DFT results

Within r²SCAN+rVV10 with HSE06 band edges, Fm-3m Al(111) on Pa-3 MgTe2(100), fit 2 (remark: this method failed a lab check: a barrier's change between two metals on one substrate) is found to have an electron barrier height of 1.39 eV and a hole barrier height of 0.350 eV.